Computed values

Nb2CN (R-3m, #166), +0.5% biaxial strain in the (10-10) plane
functional: GGA-PBEsol
average volume per atom: 11 Å^3/atom

Pb2MgMoO6 (I4/m)
functional: GGA-PBE
mass density: 8.099 g cm⁻³
mean nearest-neighbor separation: 2.094 Å
unit-cell edge length a: 5.646 Å
cell length c: 8.113 Å
⟨d⟩ from the Pb site to its 12 NNs: 2.846 Å

In3Ga2AlN6 (Cm, #8)
functional: AM05
remark: doubtful: it includes the strain energy of another functional's geometry
formation energy per atom: -0.4 eV/atom

ErSmFe17C2 (Cm, #8)
functional: GGA-PBE
average volume per atom: 13 Å^3/atom

Ni3AgCuIn (P-6m2), at 2.5 GPa
functional: GGA-PBEsol
unit-cell edge length a: 4.227 Å
cell length c: 5.061 Å
mass density: 9.802 g cm⁻³
mean nearest-neighbor separation: 2.470 Å
shortest Cu–X distance (X in the first shell): 2.441 Å
longest Cu–X distance (X = first-shell neighbor): 2.749 Å

2H-SiC (P63mc), +0.75% biaxial strain in the (0001) plane
functional: DFT-LDA
orientationally averaged effective hole mass (harmonic average): 0.624 m0
E_strain: 2.196 meV atom⁻¹
average in-plane stress (σxx + σyy)/2 (tensile > 0): 4.509 GPa
experiment: unstrained SiC (α, hexagonal, P63mc): hole mass 1 m_e

HfSn3O6 (P4/mmm, #123)
functional: GGA-PBEsol
orientationally averaged effective hole mass (harmonic average): 0.399 m0

LuAlO3 (LuAP) (R3m, #160), -3% biaxial strain in the (0001) plane, other dimensions held
functional: PET-OMat-S (machine-learned potential)
E_strain: 27.51 meV atom⁻¹
average in-plane stress (σxx + σyy)/2 (tensile > 0): -13.86 GPa